At the PET-OMat-S (machine-learned potential) level, tetragonal Ba₃SrCa₂ in P4/mmm, #123 shows an enthalpy of formation of 0.02 eV per atom. At the LDA level, the (11-20) surface of GaAl3BAs5 in R3m (7.8 Å film) (remark: doubtful: it includes the strain energy of another functional's geometry) shows a surface formation energy of 0.75 J m⁻². At the r2SCAN level, the (10-10) surface of hexagonal YScPd in P-62m, #189 (18.3 Å film) shows an average distance from each atom to its closest neighbor of 2.737 Å, a z_max − z_min of the slab's atomic positions of 17.11 Å and a shortest interatomic distance d_min of 2.524 Å. At the LDA level, a neutral Ga vacancy (next to 4 N) in InGa2N2As in P3m1 (48-atom cell) (remark: doubtful) shows a net μ_spin per cell of 0.396 μ_B and a largest single-site spin moment (m_max) of 0.026 μ_B. At the r2SCAN level, Zr on the Cu site (Zr_Cu) in ilmenite-type CuVO₃ in R-3, #148 (1 in 8) shows a substitutional energy of -6.10 eV. At the r2SCAN level, monoclinic V₆BC₃ in C2/m, #12 shows a crystallographic density Dx of 5.910 g/cm3, an average distance from each atom to its closest neighbor of 2.013 Å, a lattice constant a of 9.468 Å, a b of 2.911 Å, a lattice parameter c of 7.188 Å and a β (conventional cell) of 90.27 degrees. At the HSE06 level, the (100) surface of orthorhombic V₅Ir in Cmmm, #65 (4.3 Å film) shows a vacuum work function of 4.65 eV. According to HSEsol, L12 TaCo₃ in Pm-3m, #221 has a density of states within about 0.4 eV of the Fermi energy of 0.380 states/eV per atom. At the LDA level, rock-salt cerium monoxide (remark: doubtful: it includes the strain energy of another functional's geometry) shows an enthalpy of formation of -3.16 eV per atom. According to PBEsol+DMFT, tetragonal ZrRuIr₂ in P4/mmm, #123 has a maximum long-time d-shell magnetic moment in the paramagnetic phase of 0.210 μ_B, a maximum short-time (τ = 0) d-shell moment of 1.542 μ_B and a quasiparticle mass enhancement of 1.104. At the PBEsol level, Ni on the Cu site (Ni_Cu) in cubic Ti₃Cu₂O in P4₁32, #213 (1 in 8) shows a substitutional energy of -0.39 eV. At the PBEsol level, the (100) surface of TiMn2Ga3 in Cmmm (5.7 Å film) (remark: doubtful) shows a density of states within about 0.2 eV of the Fermi energy of 0.731 states/eV per atom, a degree of spin polarisation around EF of -13.94 % and a largest single-site spin moment (m_max) of 3.135 μ_B. At the TASK level, an isolated sheet of monoclinic MgCdI₄ in P2/m, #10 (2 layers) shows an ionization potential (IP) of 6.78 eV. At the HISS level, the (100) surface of tetragonal Cs₂MnF₂Cl₄ in I4/mmm, #139 (3.4 Å film) shows an E_vac − E_CBM of 5.23 eV. According to HSE06, tetragonal BaSr₂Sc₂O₆ in I4/mmm, #139 has a lattice constant a of 4.092 Å, a lattice parameter c of 20.66 Å, a crystallographic density Dx of 4.787 g/cm3, an average distance from each atom to its closest neighbor of 2.145 Å and a shortest interatomic distance d_min of 1.929 Å. According to PBEsol, the (11-20) surface of trigonal Y₃C₂ in P-3m1, #164 (3.6 Å film) (remark: doubtful: the cell may not be fully relaxed) has a vacuum work function of 2.11 eV. According to r²SCAN+D3(BJ), Y on the Zr site (Y_Zr) in hexagonal zirconium(IV) telluride in P6₃mc, #186 (25% Y) has a density of states within about 0.4 eV of the Fermi energy of 0.328 states/eV per atom. At the HISS level, monoclinic Ca₂Mg₁₀AlIn₂Ga in C2, #5 (remark: doubtful: the cell and its end members may not have kept one structure) shows a mixing energy relative to CaMg₅InGa and CaMg₅AlIn in the C2/c structure of 1.823 meV per atom. According to mBEEF, NaZnAsO4 in I-4 (remark: doubtful: it includes the strain energy of another functional's geometry) has an enthalpy of formation of -1.75 eV per atom. According to r2SCAN, the (010) surface of orthorhombic Ag₂AsS₃ in Imm2, #44 (22.8 Å film) has a vacuum work function of 5.64 eV. At the PBEsol level, monoclinic Pb₃CdSnTe₅ in Cm, #8 shows a lattice constant a of 7.758 Å, a b of 4.475 Å and a lattice parameter c of 18.39 Å. At the HSE06 level, the (010) surface of orthorhombic Zr₅TiZn₆ in Cmmm, #65 (20.7 Å film) (remark: doubtful: it includes the strain energy of another functional's geometry) shows a surface formation energy of 1.88 J m⁻². According to r2SCAN, Cu on the Ti site (Cu_Ti) in antiferrodistortive strontium titanium trioxide (1 in 8) has a lattice constant a of 5.516 Å, a lattice parameter c of 7.786 Å, a mean dopant-site bond length (CN = 6) of 1.945 Å and a ΔV_atom/V_atom of -0.612 %. At the PBEsol+DMFT level, tetragonal Mn₂Pt₉Sn in P4/mmm, #123 shows a maximum long-time d-shell magnetic moment in the paramagnetic phase of 3.960 μ_B and a maximum short-time (τ = 0) d-shell moment of 4.060 μ_B.